DFT results

hafnium zirconium tantalum sulfide Hf3ZrTaS10 in No. 156, substitutional Nb on the Hf site (Nb_Hf) (site 2 of 3), 1 in 9 by PBEsol+DMFT -> largest lasting moment of a d shell in the paramagnet 0.480 μB, largest instantaneous moment of a d shell 1.704 μB
chromium niobium titanium nitride Cr3NbTi2N6 in No. 156, neutral Cr vacancy (V_Cr) (site 2 of 3), 48-atom cell by PBEsol+DMFT -> largest lasting moment of a d shell in the paramagnet 2.755 μB, largest instantaneous moment of a d shell 3.011 μB